DFT results

silanol-terminated SiO2 (α-cristobalite, (101) face) with 4.9 single ≡Si–OH sites per nm², C atom (in C6H18N3Zr; bonded to 3 H and N; one of 6 alike) of the adsorbed product of the step O-H* + Zr(NMe2)4 → O-Zr(NMe2)3* + HNMe2, surface coverage 0.61 nm⁻² by PBEsol ΔSCF on r²SCAN+rVV10 geometries (remark: not checked against measurements; the product may have lower forms) -> change in C 1s binding energy from that of C bonded to 3 H and N in tetrakis(dimethylamino)zirconium vapour -0.34 eV